formula & space group & case & measured & method & computed bandgap energy [eV] \\
\hline
HfSnS4 & #7 & - & - & PBE0@PBE & 1.64 \\
Cs4SnPb3I12 & Pm & - & - & PBE0 & 3.59 \\
HfZrS4 & C2/m & - & - & PBE+D3(BJ) & 0.73 \\
Cu2Al3(10-11) slab & #164 & film thickness 8.8 Å & - & r²SCAN & 0.00 \\
B3NP2 & #44 & - & - & LAK & 1.17 \\
Rb2SiBrI5(100) slab & #107 & film thickness 15.8 Å & - & HSE06@PBE & 1.20 \\
MgCd2Cl6 & P-31m & sheet, 2 layers & - & GLLB-SC & 6.60 \\
SiSn & Amm2 & (010) surface, 12.7 Å film, hydrogen-capped & - & PBEsol & 0.85 \\
Rb2H4ZnCdO2I6 & P1 & - & - & LDA & 2.55 \\
PdAg2ZnAl4(010) slab & #38 & film thickness 7.4 Å & - & PBEsol & 0.00 \\
ordered Cs0.5Rb0.5Sn2Cl2.5Br2.5 & #1 & - & - & LDA & 2.44 \\
W2MoTe4Se2 & - & 2D slab & - & WC & 1.13 \\
ordered GeTe0.25Se0.75 & - & 2D slab & - & PBE0@PBE & 2.06 \\
Ga2YInAl2N6 & Cm & - & - & optB88-vdW & 1.26 \\
ordered In0.6Ga0.4As(100) slab & #119 & film thickness 8.5 Å & - & PBE & 0.79 \\
Cd2ZnS2Se(010) slab & #8 & film thickness 8.0 Å & - & HSE06@PBE & 2.79 \\
Cs2ScAsSe & #187 & - & - & PBE0 & 0.81 \\
cubic GaN(110) slab & - & film thickness 4.8 Å & bulk GaN (cubic, F-43m): band gap = 3.3 eV & HSE06@PBE & 2.42 \\
ordered KAl0.5In0.5Te2 & #121 & - & - & GW (G0W0@PBE) & 2.20 \\
thortveitite-type In2Ge2O7 & C2/m & (110) surface, 10.6 Å film & bulk In2Ge2O7 (C2/m): band gap = 4.43 eV & HSE06@PBE & 3.20 \\
monoclinic ZnWO4 & - & - & - & vdW-DF-cx & 2.79 \\
omega-phase Ti(0001) slab & - & film thickness 6.5 Å & bulk Ti (P63/mmc): band gap = 0 eV (a metal, no gap) & PBE & 0.00 \\
Au2Cu3(001) slab & #12 & film thickness 5.6 Å & - & PW91 & 0.00 \\
InSb3Se3Te3 & #6 & 2D slab, thickness 1 layer & - & PBE+D3(BJ) & 0.45 \\